Relaxed structures from a DFT study of Ru(EtCp)2 adsorbed on bare MgO(100)

They can include metastable forms and reference structures, such as a clean host or a free molecule. Learned potentials proposed many of the starting structures, and made any amorphous part.

A slab (C14H18Mg48O48Ru), relaxed in r2SCAN+rVV10 with the first 32 atoms held:
129
Lattice="11.8655 0 0 0 11.8655 0 0 0 28" pbc="T T F"
O 1.464 1.476 5
O 4.431 1.476 5
O 7.397 1.476 5
O 10.364 1.476 5
Mg 2.948 2.96 5.04
Mg 5.915 2.96 5.04
Mg 8.881 2.96 5.04
Mg 11.847 2.96 5.04
O 1.464 4.442 5
O 4.431 4.442 5
O 7.397 4.442 5
O 10.364 4.442 5
Mg 2.948 5.926 5.04
Mg 5.915 5.926 5.04
Mg 8.881 5.926 5.04
Mg 11.847 5.926 5.04
O 1.464 7.408 5
O 4.431 7.408 5
O 7.397 7.408 5
O 10.364 7.408 5
Mg 2.948 8.892 5.04
Mg 5.915 8.892 5.04
Mg 8.881 8.892 5.04
Mg 11.847 8.892 5.04
O 1.464 10.375 5
O 4.431 10.375 5
O 7.397 10.375 5
O 10.364 10.375 5
Mg 2.948 11.859 5.04
Mg 5.915 11.859 5.04
Mg 8.881 11.859 5.04
Mg 11.847 11.859 5.04
Mg 1.464 1.476 7.118
Mg 4.432 1.476 7.12
Mg 7.398 1.477 7.122
Mg 10.363 1.478 7.119
O 2.95 2.959 7.118
O 5.914 2.958 7.122
O 8.879 2.96 7.122
O 11.847 2.96 7.119
Mg 1.463 4.444 7.118
Mg 4.432 4.443 7.119
Mg 7.398 4.442 7.121
Mg 10.365 4.442 7.123
O 2.949 5.927 7.119
O 5.915 5.926 7.121
O 8.881 5.926 7.122
O 11.846 5.928 7.122
Mg 1.464 7.409 7.121
Mg 4.432 7.409 7.119
Mg 7.398 7.409 7.121
Mg 10.364 7.409 7.121
O 2.948 8.893 7.122
O 5.914 8.892 7.121
O 8.88 8.892 7.12
O 11.848 8.892 7.122
Mg 1.465 10.375 7.12
Mg 4.431 10.376 7.121
Mg 7.397 10.375 7.12
Mg 10.364 10.375 7.119
O 2.949 11.857 7.121
O 5.914 11.859 7.122
O 8.879 11.858 7.119
O 11.847 11.856 7.119
O 1.465 1.476 9.226
O 4.431 1.476 9.249
O 7.397 1.474 9.245
O 10.361 1.476 9.228
Mg 2.951 2.956 9.195
Mg 5.914 2.961 9.204
Mg 8.878 2.963 9.209
Mg 11.853 2.955 9.203
O 1.465 4.446 9.226
O 4.43 4.442 9.238
O 7.396 4.444 9.242
O 10.366 4.441 9.243
Mg 2.953 5.928 9.196
Mg 5.914 5.925 9.202
Mg 8.88 5.927 9.202
Mg 11.844 5.929 9.208
O 1.467 7.41 9.245
O 4.432 7.41 9.24
O 7.397 7.409 9.243
O 10.362 7.41 9.242
Mg 2.949 8.893 9.202
Mg 5.915 8.892 9.201
Mg 8.881 8.892 9.202
Mg 11.845 8.893 9.204
O 1.465 10.376 9.249
O 4.431 10.376 9.243
O 7.397 10.374 9.241
O 10.364 10.377 9.238
Mg 2.946 11.861 9.203
Mg 5.914 11.857 9.202
Mg 8.879 11.854 9.197
Mg 11.85 11.856 9.195
H 10.796 1.354 11.373
H 1.649 4.077 11.363
H 8.501 2.305 11.793
H 9.723 3.595 11.783
H 11.252 5.139 11.781
H 0.678 6.36 11.757
H 3.443 2.156 12.019
H 0.872 11.444 12.014
C 11.139 1.116 12.373
C 8.929 3.129 12.374
C 1.894 3.748 12.365
C 11.726 5.942 12.354
H 8.141 3.871 12.519
H 10.987 6.732 12.495
C 0.289 0.169 12.709
C 2.848 2.74 12.71
Ru 0.893 2.127 13.453
C 10.611 1.668 13.585
C 1.338 4.279 13.573
C 9.462 2.623 13.709
C 0.38 5.427 13.691
C 0.396 0.127 14.133
C 2.888 2.642 14.134
H 8.65 2.122 14.249
H 0.885 6.247 14.216
H 9.757 3.47 14.337
H 11.406 5.14 14.332
C 11.315 1.054 14.67
H 3.511 1.973 14.709
C 1.954 3.585 14.664
H 1.072 11.373 14.703
H 11.147 1.251 15.719
H 1.754 3.759 15.711

A slab (C14H18Mg48O48Ru), relaxed in r2SCAN+rVV10 with the first 32 atoms held:
129
Lattice="11.8655 0 0 0 11.8655 0 0 0 28" pbc="T T F"
O 1.464 1.476 5
O 4.431 1.476 5
O 7.397 1.476 5
O 10.364 1.476 5
Mg 2.948 2.96 5.04
Mg 5.915 2.96 5.04
Mg 8.881 2.96 5.04
Mg 11.847 2.96 5.04
O 1.464 4.442 5
O 4.431 4.442 5
O 7.397 4.442 5
O 10.364 4.442 5
Mg 2.948 5.926 5.04
Mg 5.915 5.926 5.04
Mg 8.881 5.926 5.04
Mg 11.847 5.926 5.04
O 1.464 7.408 5
O 4.431 7.408 5
O 7.397 7.408 5
O 10.364 7.408 5
Mg 2.948 8.892 5.04
Mg 5.915 8.892 5.04
Mg 8.881 8.892 5.04
Mg 11.847 8.892 5.04
O 1.464 10.375 5
O 4.431 10.375 5
O 7.397 10.375 5
O 10.364 10.375 5
Mg 2.948 11.859 5.04
Mg 5.915 11.859 5.04
Mg 8.881 11.859 5.04
Mg 11.847 11.859 5.04
Mg 1.466 1.475 7.117
Mg 4.433 1.475 7.119
Mg 7.397 1.477 7.121
Mg 10.363 1.475 7.12
O 2.95 2.958 7.117
O 5.915 2.96 7.122
O 8.88 2.96 7.123
O 11.847 2.958 7.117
Mg 1.466 4.443 7.119
Mg 4.432 4.444 7.12
Mg 7.398 4.442 7.122
Mg 10.363 4.441 7.12
O 2.948 5.926 7.122
O 5.915 5.926 7.122
O 8.881 5.926 7.122
O 11.847 5.927 7.119
Mg 1.465 7.408 7.121
Mg 4.431 7.407 7.122
Mg 7.397 7.408 7.122
Mg 10.364 7.409 7.121
O 2.948 8.891 7.121
O 5.914 8.891 7.121
O 8.881 8.892 7.122
O 11.847 8.892 7.122
Mg 1.465 10.374 7.119
Mg 4.432 10.374 7.12
Mg 7.397 10.374 7.12
Mg 10.364 10.375 7.121
O 2.949 11.857 7.119
O 5.914 11.858 7.121
O 8.88 11.857 7.12
O 11.848 11.856 7.12
O 1.468 1.475 9.235
O 4.43 1.475 9.239
O 7.396 1.475 9.242
O 10.366 1.474 9.229
Mg 2.954 2.961 9.192
Mg 5.913 2.959 9.203
Mg 8.877 2.958 9.212
Mg 11.847 2.956 9.191
O 1.464 4.436 9.229
O 4.431 4.441 9.243
O 7.397 4.443 9.245
O 10.369 4.444 9.239
Mg 2.946 5.924 9.211
Mg 5.914 5.925 9.204
Mg 8.881 5.926 9.202
Mg 11.847 5.926 9.196
O 1.463 7.409 9.245
O 4.43 7.408 9.244
O 7.398 7.408 9.244
O 10.364 7.409 9.243
Mg 2.949 8.891 9.202
Mg 5.914 8.892 9.203
Mg 8.88 8.892 9.205
Mg 11.846 8.893 9.203
O 1.466 10.375 9.242
O 4.431 10.374 9.241
O 7.396 10.374 9.238
O 10.364 10.377 9.244
Mg 2.952 11.856 9.198
Mg 5.914 11.858 9.204
Mg 8.873 11.855 9.198
Mg 11.852 11.856 9.199
H 10.241 0.593 11.457
H 1.664 1.999 11.516
H 9.814 3.374 11.475
H 0.351 4.489 11.704
H 8.16 2.847 11.811
H 2.849 4.882 11.785
H 1.924 6.395 11.904
C 9.106 3.151 12.284
H 8.551 5.236 12.439
C 2.151 5.45 12.407
C 10.123 0.771 12.517
C 1.612 2.134 12.59
C 0.875 4.639 12.655
C 9.631 1.994 13.076
C 8.873 4.42 13.089
C 1.174 3.313 13.277
H 0.201 5.204 13.304
H 2.659 5.675 13.347
H 2.29 0.139 13.355
H 10.83 10.739 13.476
C 1.933 1.136 13.562
H 9.789 4.727 13.597
C 10.44 11.74 13.582
Ru 11.692 1.649 13.743
H 8.099 4.276 13.845
C 9.653 1.845 14.5
C 1.229 3.03 14.68
C 10.151 0.541 14.811
C 1.697 1.692 14.857
H 9.341 2.587 15.219
H 0.969 3.722 15.467
H 10.283 0.133 15.802
H 1.845 1.189 15.8

A slab (C14H18Mg48O48Ru), relaxed in r2SCAN+rVV10 with the first 32 atoms held:
129
Lattice="11.8655 0 0 0 11.8655 0 0 0 28" pbc="T T F"
O 1.464 1.476 5
O 4.431 1.476 5
O 7.397 1.476 5
O 10.364 1.476 5
Mg 2.948 2.96 5.04
Mg 5.915 2.96 5.04
Mg 8.881 2.96 5.04
Mg 11.847 2.96 5.04
O 1.464 4.442 5
O 4.431 4.442 5
O 7.397 4.442 5
O 10.364 4.442 5
Mg 2.948 5.926 5.04
Mg 5.915 5.926 5.04
Mg 8.881 5.926 5.04
Mg 11.847 5.926 5.04
O 1.464 7.408 5
O 4.431 7.408 5
O 7.397 7.408 5
O 10.364 7.408 5
Mg 2.948 8.892 5.04
Mg 5.915 8.892 5.04
Mg 8.881 8.892 5.04
Mg 11.847 8.892 5.04
O 1.464 10.375 5
O 4.431 10.375 5
O 7.397 10.375 5
O 10.364 10.375 5
Mg 2.948 11.859 5.04
Mg 5.915 11.859 5.04
Mg 8.881 11.859 5.04
Mg 11.847 11.859 5.04
Mg 1.464 1.476 7.119
Mg 4.431 1.476 7.12
Mg 7.397 1.476 7.12
Mg 10.364 1.476 7.12
O 2.947 2.96 7.12
O 5.913 2.958 7.122
O 8.882 2.958 7.12
O 11.847 2.959 7.121
Mg 1.464 4.443 7.12
Mg 4.433 4.443 7.123
Mg 7.397 4.443 7.122
Mg 10.365 4.443 7.12
O 2.949 5.925 7.123
O 5.913 5.925 7.124
O 8.883 5.926 7.119
O 11.849 5.926 7.12
Mg 1.465 7.409 7.121
Mg 4.431 7.407 7.122
Mg 7.397 7.408 7.12
Mg 10.367 7.41 7.117
O 2.948 8.891 7.121
O 5.912 8.893 7.12
O 8.882 8.895 7.118
O 11.849 8.893 7.119
Mg 1.464 10.375 7.12
Mg 4.431 10.375 7.119
Mg 7.398 10.375 7.12
Mg 10.364 10.376 7.12
O 2.947 11.858 7.119
O 5.915 11.857 7.121
O 8.88 11.858 7.121
O 11.847 11.859 7.121
O 1.464 1.476 9.242
O 4.426 1.473 9.233
O 7.399 1.474 9.241
O 10.364 1.477 9.243
Mg 2.942 2.958 9.195
Mg 5.915 2.954 9.208
Mg 8.884 2.957 9.195
Mg 11.847 2.96 9.205
O 1.465 4.442 9.242
O 4.43 4.44 9.25
O 7.399 4.438 9.235
O 10.365 4.443 9.24
Mg 2.944 5.927 9.205
Mg 5.917 5.931 9.215
Mg 8.898 5.94 9.197
Mg 11.849 5.928 9.205
O 1.466 7.41 9.242
O 4.429 7.409 9.248
O 7.398 7.413 9.224
O 10.369 7.414 9.23
Mg 2.946 8.893 9.201
Mg 5.912 8.892 9.197
Mg 8.885 8.894 9.196
Mg 11.847 8.893 9.202
O 1.465 10.376 9.241
O 4.431 10.375 9.242
O 7.397 10.374 9.246
O 10.364 10.377 9.24
Mg 2.946 11.857 9.198
Mg 5.913 11.858 9.201
Mg 8.881 11.858 9.202
Mg 11.847 11.859 9.202
H 7.994 5.279 11.2
H 4.558 4.774 11.625
H 4.774 2.299 11.73
H 7.6 7.919 11.735
H 6.428 2.922 11.89
H 10.598 3.945 11.993
C 8.153 5.79 12.144
H 6.034 1.281 12.415
C 5.66 2.306 12.37
C 7.902 7.166 12.447
H 4.117 7.282 12.492
C 4.65 5.115 12.65
H 8.393 3.059 12.798
C 10.472 3.585 13.019
H 10.814 2.55 13.065
C 4.41 6.447 13.11
C 9.003 3.701 13.441
C 8.519 5.112 13.351
Ru 6.486 5.911 13.52
H 11.113 4.188 13.665
C 5.342 2.844 13.76
C 5.029 4.308 13.773
C 8.103 7.343 13.85
H 4.493 2.287 14.175
H 6.183 2.66 14.435
C 8.48 6.08 14.403
H 7.992 8.267 14.396
H 8.875 3.334 14.464
C 4.632 6.472 14.521
C 5.014 5.157 14.928
H 4.527 7.331 15.166
H 8.708 5.885 15.441
H 5.247 4.848 15.937

The free adsorbate (C14H18Ru), relaxed in r2SCAN+rVV10:
33
C14H18Ru
Ru 0.884 -0.877 0.217
C 1.868 0.727 -0.894
C 1.322 1.277 0.311
C 0.363 2.422 0.434
C -0.163 2.934 -0.899
C 1.951 0.598 1.404
C 2.883 -0.348 0.879
C 2.83 -0.27 -0.545
H 1.609 1.026 -1.897
H -0.471 2.131 1.08
H 0.871 3.242 0.957
H 0.644 3.346 -1.507
H -0.903 3.721 -0.749
H -0.634 2.132 -1.468
H 1.761 0.789 2.45
H 3.515 -1.006 1.457
H 3.415 -0.857 -1.236
C -0.577 -1.954 1.413
C -1.267 -1.329 0.325
C -2.418 -0.378 0.456
C -2.943 0.145 -0.874
C -0.721 -1.871 -0.884
C 0.284 -2.826 -0.542
C 0.372 -2.88 0.882
H -0.762 -1.766 2.46
H -3.23 -0.891 0.984
H -2.127 0.458 1.1
H -3.351 -0.666 -1.479
H -2.149 0.623 -1.448
H -3.735 0.878 -0.719
H -1.028 -1.614 -1.886
H 0.87 -3.408 -1.237
H 1.037 -3.507 1.455
